Computed values

r2SCAN+rVV10 run on a free-standing (100) film of 3 cation layers cut from monoclinic (P21/c) ZrO2, bare (remark: not checked against measurements) finished: effective co-ordination number of cation layer 1, counting inwards from the face whose vacuum level is higher = 5.3, effective co-ordination number of cation layer 2, counting inwards from the face whose vacuum level is higher = 6.6, effective co-ordination number of cation layer 3, counting inwards from the face whose vacuum level is higher = 4.5
HSE06 (relaxed in HSE06) run on substitutional nitrogen impurity (N_O) in amorphous In-Ga-Zn-O of composition In:Ga:Zn = 5:1:3, mean of the values at the individual sites (remark: a learned potential made the glass; not checked against measurements, and a related check on crystals missed; the RPA puts such levels lower in energy) finished: trap depth Ec − Et (+/-) = 0.58 eV
r2SCAN+rVV10 run on CH₂ on fluorinated monoclinic HfO₂(1̄11) with 18.3 F/nm², molecularly adsorbed at 0.76 per nm² (remark: the surface is metastable, as it has a lower form; a bond of the surface opens) finished: sum of the net atomic Bader charges over the adsorbate = 0.13 e, ΔE_vac on adsorption = -0.25 eV, unsigned net spin moment of the adsorbate by Hirshfeld population analysis = 0.00 μB
LAK ΔSCF on r2SCAN geometries run on a-InGaZnO (In:Ga:Zn = 5:1:6), O atom (neighbours In at 2.05 Å (which has 5 O), In at 2.15 Å (5 O), In at 2.31 Å (6 O), In at 2.54 Å (6 O); 2.59 Å from the defect) at an O vacancy (charge +2; the missing O was bonded to 3 In and 1 Zn; nearest metals In at 2.4 Å, In at 2.5 Å, Zn at 2.7 Å, In at 2.9 Å and Zn at 3.1 Å) (remark: not checked against measurements; a learned potential made the glass; without the cell's charged background, about 0.2 eV higher per unit of positive charge) finished: O 1s BE shift vs. mean O BE of the defect-free film = 0.50 eV